compound; symmetry; theory; atomic volume [A^3/atom]
CaTe₂Zn; R3̄m; DFT (PBE); 28.4